Simulation summary

Within DFT-r2SCAN, Er at the C position in 3C-carborundum (charge +3, Er relaxed off the site, like an interstitial beside a vacancy) is found to have an erbium–silicon separation (2 closest Si atoms neighbouring Er or its initial position) of 2.41 Å, a spring constant for stretching between erbium and each of the 2 closest silicon atoms adjacent to it or to its initial position of 15.0 eV/Å², an erbium–carbon separation (4 closest C atoms neighbouring Er or its initial position) of 2.51 Å, a spring constant for stretching between erbium and each of the 4 closest carbon atoms adjacent to it or to its initial position of 2.8 eV/Å², an Er–Si distance (3rd to 4th nearest Si among the neighbors of Er and of its initial site) of 2.78 Å and a k_stretch(Er–Si) for the 3rd–4th closest Si to Er among those adjacent to it or to its initial site of 6.0 eV/Å².
Er on Si's site in diamond cubic Si in Fd-3m (charge +1, Er relaxed off the site) was studied in DFT-r2SCAN (remark: rough, as its electronic state depends on the k-points), where its erbium–silicon separation (2 closest Si atoms neighbouring Er or its initial position) equals 2.66 Å and its Er–Si distance (3rd to 4th nearest Si among the neighbors of Er and of its initial site) equals 2.82 Å.